We ran mBEEF on the (010) surface of VCr in Cmmm (6.2 Å film) and found that its density of states within about 0.2 eV of the Fermi level is 1.162 states/eV per atom. When Ba substituting for La in MgLa2SnO6 in R-3 (1 in 6) is calculated with GGA-PBEsol, the substitution energy is 3.7 eV. When a (110) slab of Hf$_{3}$RhCu$_{2}$ in No. 123 (9.2 Å thin film) is calculated with r²SCAN+SOC, the calculated band gap is 0.0 eV. We ran SevenNet-0 (machine-learned potential) on a neutral Pb vacancy (next to 3 S and 3 Se) in Pb4S2SeTe in P-1 (32-atom cell, from the pure elements) and found that its formation energy is 1.2 eV. When a (001) slab of Pd$_{5}$AuIn$_{6}$ in No. 10 (14.0 Å thin film) is calculated with HSEsol (remark: doubtful: it includes the strain energy of another functional's geometry), the surface energy is 1.0 J/m2. When a neutral Au vacancy in Ba2SrAu in P4/mmm (32-atom cell) is calculated with HSE, the density of states within about 0.4 eV of the Fermi level is 0.922 states/eV per atom. We ran GGA-PBEsol on Sb$_{\mathrm{Sn}}$ in SnPtO$_{4}$ in No. 10 (1 out of 4) and found that its substitution energy is 1.1 eV. We ran HSE on a (010) slab of CuClI in No. 2 (11.7 Å thin film) (remark: doubtful: it includes the strain energy of another functional's geometry) and found that its surface energy is 0.3 J/m2. When a film with its surfaces parallel to the (110) planes of V$_{2}$Mo (approximately 11 Å thick) is calculated with r²SCAN, the density of states within about 0.2 eV of the Fermi level is 0.996 states/eV per atom. When SrZn3Ga in I4mm is calculated with HISS, the density of states within about 0.4 eV of the Fermi level is 0.360 states/eV per atom. We ran rVV10 on Bi$_{\mathrm{Se}}$ (next to 1 Pt and 2 Sn) in Sn$_{2}$PtSe$_{6}$ in No. 12 (1 out of 18) (remark: doubtful: it relaxed to a cell whose proportions differ from the given one's by over 8%) and found that its substitution energy is 0.9 eV. When a film with its surfaces parallel to the (110) planes of Hf$_{3}$RuPd$_{2}$ (approximately 9 Å thick) is calculated with DFT-LDA, the work function is 3.9 eV. When a (001) slab of SrCaAuN in No. 63 (9.8 Å thin film) is calculated with HISS (remark: doubtful: it includes the strain energy of another functional's geometry), the surface energy is 0.6 J/m2. Experiment gives PbO (phase not stated) a band gap of 2.8 eV. When PbO in No. 19 is calculated with HSE, the calculated band gap is 2.9 eV. We ran GGA-PBEsol on Fe6B2Ge in Immm and found that its lattice constant a is 6.624 Å, its lattice constant b is 6.935 Å and its lattice constant c is 7.595 Å. We ran r²SCAN on V$_{\mathrm{Ga}}^{0}$ in EuGaGe in No. 194 (36-atom supercell, elemental reference states) and found that its formation energy is 0.9 eV.